Computed values

La7 Mo1 O48 Rb24 Sb16 [P$\bar{3}$m1] by DFT-r2SCAN (remark: the magnetic order is undecided) → net magnetic moment 0.03 μB/atom
Nd2 Ni1 Ru1 [P2$_{1}$/m], (100) slab by DFT-r2SCAN (remark: on (100), S next to Nd and Ni, H to Ru) → energy of H2S's fragments side by side in r2SCAN -3.06 eV